Computed values

Task: estimate the DFT (LDA) result for a neutral Ti-on-Ge antisite in TiVGe (I4/mmm) (30-atom cell).
Answer: electronic DOS in a window of about ±0.4 eV centered on the Fermi energy 0.737 states/eV per atom

Task: estimate the DFT-HSE06 result for a (100)-oriented surface of tetragonal YScAs (P4/nmm) (10.2 Å film).
Answer: electronic DOS in a window of about ±0.2 eV centered on the Fermi energy 0.714 states/eV per atom

Task: estimate the DFT-HSE06 result for Sc substituting for In in InAl3N4 (Cmmm) (1 in 4) (remark: doubtful: it includes the strain energy of another functional's geometry).
Answer: substitution energy -5.3 eV

Task: estimate the DFT-HSE06 result for a neutral vacant magnesium site in trigonal MgPb2Se3 (P-3m1) (48-atom cell, from the pure elements) (remark: doubtful: it includes the strain energy of another functional's geometry).
Answer: E_form 3.9 eV

Q: What does DFT-r2SCAN give for Zn substituting for Co in Hf2Ir2Co2InAl (P-4m2) (1 in 8)?
A: The electronic DOS in a window of about ±0.4 eV centered on the Fermi energy is 0.324 states/eV per atom, the spin polarization near the Fermi level is 57.35 %, the cell spin magnetic moment is 7.016 Bohr magnetons and the largest on-site spin moment is 1.370 Bohr magnetons.

Q: What does DFT-r2SCAN give for a (001)-oriented surface of cubic BaPdGe (P2_13) (10.1 Å film)?
A: The work function Φ is 3.0 eV.

Task: estimate the DFT-r2SCAN result for a neutral vacant copper site in tetragonal Ti4Rh5Cu (P4/mmm) (40-atom cell).
Answer: electronic DOS in a window of about ±0.4 eV centered on the Fermi energy 0.819 states/eV per atom

Q: What does DFT-HSE06 give for As substituting for Bi in tetragonal scheelite BiVO4 (I41/a) (1 in 4)?
A: The substitution energy is 1.0 eV.